Simulation summary

Calculations on In (indium) (R-3m) (no spin) with r2SCAN meta-GGA yield an enthalpy of formation of 0.00 eV atom⁻¹.
With r2SCAN meta-GGA, we obtain for Ti3Nb2Sb (C222) an enthalpy of formation of -0.29 eV atom⁻¹.
With r2SCAN meta-GGA, we obtain for IrNiPdRuYZn (Cm) an enthalpy of formation of -0.47 eV atom⁻¹.
Calculations on Al₂GeO₅ (C2/c) with r2SCAN meta-GGA yield an enthalpy of formation of -2.73 eV atom⁻¹.